crystal  system  functional  remark  result
reaction Ru(CH2CHCHCH2)(PhEt)(g) + 26/3 O3(g) → Ru(s) + 12 CO2(g) + 6 H2(g) + 2 H2O(g)  PhEt: ethylbenzene  rev-vdW-DF2  this method missed its lab check, putting depositions too far uphill  electronic contribution to the reaction energy -63.71 eV; Gibbs reaction energy at 200 °C, all gases at 1 bar each -70.72 eV; Gibbs reaction energy at 300 °C, all gases at 1 bar each -72.04 eV; Gibbs reaction energy at 400 °C, all gases at 1 bar each -73.36 eV
reaction Ni(tmeda)(C2H5)Cl* → Ni(tmeda)(C2H4)Cl* + H* on Al-terminated Ni2Al3(10-11)  tmeda: tetramethylethylenediamine  harmonic transition-state theory on rev-vdW-DF2  this method missed its lab check on barriers; further bonds break past the saddle  log10(k_rev/s⁻¹) at 300 °C, per site at unit coverages 1.8
amorphous In-Ga oxide (In:Ga = 2:1)  In atom (bonded to 6 O; 3.72 Å from the defect) at an O vacancy holding one H (charge +1; as H on metal; the missing O was bonded to 1 In and 2 Ga; nearest metals Ga at 1.9 Å, Ga at 2.5 Å, In at 2.6 Å, In at 2.9 Å and Ga at 3.6 Å)  HSE06 on r2SCAN geometries  such values missed their lab check, which had only other elements; a learned potential made the glass  ¹¹⁵In C_Q 175 MHz
tetragonal (P42/nmc) ZrO2 with uncompensated vacancies on 1.56% of the O sites  clamped to the polar phase's (001) plane at 0% biaxial strain, in its own lowest orientation, Zr32O63 cell  GGA-PBEsol  the same calculation in r2SCAN+rVV10 missed its lab check  energy referenced to the polar Pca21 film 31.5 meV per formula unit